Simulation summary

F/Al(111) at a coverage of 3.6 atoms/nm², recoil ejection of AlF from the surface, outward-normal kick to the whole AlF group, 3 Al-Al and 2 Al-F bonds to the surface, Al 1.57 Å below the highest atom, 0.83 nm² cell, 0 K / r2SCAN molecular dynamics (remark: this method missed its lab check on differences between elements' cohesive energies; the threshold for a recoil of one of its atoms alone could be quite different) / threshold recoil energy: 5.50 eV / minimum recoil energy for ejection over the removal energy at frozen geometry: 1.44
initially bare Ge(100), with buckled dimers (p(2×2)), then modified (added HCl: 1.6 per nm²), recoil ejection of H from the surface, kick along the outward normal to the H atom, which has 1 H-Ge bond to the surface and lies 0.51 Å below the highest atom, 1.28 nm² cell at 0 K / r2SCAN molecular dynamics (remark: this method missed its lab check on differences between elements' cohesive energies) / threshold recoil energy: 3.21 eV / minimum recoil energy for ejection over the removal energy at frozen geometry: 1.02
OH,H-passivated GaAs(110) (1 OH per outermost Ga, 1 H per outermost As), recoil ejection of Ga(OH) from the surface, Ga(OH) recoiling as a unit along the outward normal, bound to the surface by 3 Ga–As bonds, its Ga initially 1.94 Å below the uppermost atom, 1.35 nm² supercell at 0 K / r2SCAN molecular dynamics (remark: not checked against measurements; may be off, as the trajectory didn't conserve energy well; the threshold for a recoil of one of its atoms alone could be quite different) / threshold recoil energy: 6.47 eV / minimum recoil energy for ejection over the removal energy at frozen geometry: 1.51
Si3N4 (β phase) (10-10), bare prior to replacing 2 N with 3 O (6.0 per square nanometre), recoil ejection of SiO from the surface, outward normal recoil on the SiO moiety as a whole, bridging ligands shared with neighbours included, surface coordination 3 Si-O/1 O-Si, Si 2.42 Å down from the highest atom, 1.32 nm² surface cell, 0 K / r2SCAN molecular dynamics (remark: not checked against measurements; it probably has to squeeze past another atom; the threshold for a recoil of one of its atoms alone could be quite different) / threshold recoil energy: 28.3 eV / minimum recoil energy for ejection over the removal energy at frozen geometry: 1.64
chlorinated monoclinic HfO2(-111) bearing 2.3 terminal Cl/nm² and 6.9 μ-Cl/nm², recoil ejection of O from the surface, θ = 25° from the outward normal, φ random over open azimuths, O with 3 O-Hf surface bonds sitting 2.20 Å beneath the highest atom, 1.31 nm² cell, T = 0 K / r2SCAN molecular dynamics (remark: not checked against measurements; it passes close to another atom) / threshold recoil energy: 11.3 eV / minimum recoil energy for ejection over the removal energy at frozen geometry: 1.23
initially bare cubic TaN(100), then modified (N replaced by O: 7.8 per nm²), recoil ejection of O from the surface, primary knock-on atom O in the topmost position, 2 O–Ta bonds to the slab, directed along the normal toward vacuum, 0.77 nm² cell, 0 K / r2SCAN molecular dynamics (remark: not checked against measurements) / threshold recoil energy: 9.03 eV / minimum recoil energy for ejection over the removal energy at frozen geometry: 1.04